Ag on β-Ga2O3(010) was studied in DFT-r2SCAN, where its specific interface energy γi equals 1.87 J/m².